Computed values

monoclinic AuIrSe₄ [P2/m, no. 10]
functional: r²SCAN
r2SCAN phonon thermal conductivity in the a direction at 300 K from Boltzmann transport theory: 7.64 W/(m K)
lattice thermal conductivity along the b axis at 300 K (BTE, r2SCAN): 34.26 W/(m K)
c-axis lattice thermal conductivity at 300 K from the Boltzmann transport equation with r2SCAN: 10.50 W/(m K)
phonon mean free path at 50% cumulative lattice thermal conductivity at 300 K (BTE, r2SCAN): 73.4 nm
mean κ_lat at 300 K with no phonon–isotope scattering (r2SCAN phonon BTE): 18.09 W/(m K)
fractional four-phonon contribution to the inverse lifetime of heat-carrying phonons at 300 K from Boltzmann transport theory at the r2SCAN level: 4.8 %

orthorhombic YbBr₂ [Pnnm, no. 58]
functional: r²SCAN
r2SCAN phonon thermal conductivity in the a direction at 300 K from Boltzmann transport theory: 0.83 W/(m K)
lattice thermal conductivity along the b axis at 300 K (BTE, r2SCAN): 1.05 W/(m K)
c-axis lattice thermal conductivity at 300 K from the Boltzmann transport equation with r2SCAN: 1.15 W/(m K)
phonon mean free path at 50% cumulative lattice thermal conductivity at 300 K (BTE, r2SCAN): 11.8 nm
mean κ_lat at 300 K with no phonon–isotope scattering (r2SCAN phonon BTE): 1.01 W/(m K)
fractional four-phonon contribution to the inverse lifetime of heat-carrying phonons at 300 K from Boltzmann transport theory at the r2SCAN level: 18.9 %

monoclinic Cu₂SiSe₃ [Cc, no. 9]
functional: r²SCAN+rVV10
r2SCAN phonon thermal conductivity in the a direction at 300 K from Boltzmann transport theory: 3.89 W/(m K)
lattice thermal conductivity along the b axis at 300 K (BTE, r2SCAN): 3.92 W/(m K)
c-axis lattice thermal conductivity at 300 K from the Boltzmann transport equation with r2SCAN: 4.09 W/(m K)
phonon mean free path at 50% cumulative lattice thermal conductivity at 300 K (BTE, r2SCAN): 147.0 nm
mean κ_lat at 300 K with no phonon–isotope scattering (r2SCAN phonon BTE): 3.97 W/(m K)
fractional four-phonon contribution to the inverse lifetime of heat-carrying phonons at 300 K from Boltzmann transport theory at the r2SCAN level: 15.7 %

trigonal MgZn₄S₅ [P3m1, no. 156]
functional: r²SCAN
r2SCAN phonon thermal conductivity in the a direction at 300 K from Boltzmann transport theory: 22.89 W/(m K)
lattice thermal conductivity along the b axis at 300 K (BTE, r2SCAN): 22.89 W/(m K)
c-axis lattice thermal conductivity at 300 K from the Boltzmann transport equation with r2SCAN: 13.04 W/(m K)
phonon mean free path at 50% cumulative lattice thermal conductivity at 300 K (BTE, r2SCAN): 246.3 nm
mean κ_lat at 300 K with no phonon–isotope scattering (r2SCAN phonon BTE): 20.58 W/(m K)
fractional four-phonon contribution to the inverse lifetime of heat-carrying phonons at 300 K from Boltzmann transport theory at the r2SCAN level: 11.8 %